Within derived from AMSET without the carriers' screening of phonons (r2SCAN's bands fitted to HSE06's, with spin-orbit coupling), and from the phonons' Boltzmann equation (r2SCAN), BeGeAs₂ (space group I4̄2d, no. 122) is found to have a maximum p-type thermoelectric figure of merit at 600 K (κ_L scaled from 300 K) of 0.114. Within derived from AMSET without the carriers' screening of phonons (r2SCAN's bands fitted to HSE06's, with spin-orbit coupling), and from the phonons' Boltzmann equation (r2SCAN), 10H-SiC (space group P3m1) is found to have a maximum p-type thermoelectric figure of merit at 600 K (κ_L scaled from 300 K) of 0.0063.